Computed values

Li2CeP2 in P-3m1 by PBEsol → PBEsol bandgap without the f bands for the valence state in the Hubbard-I approximation 0.0 eV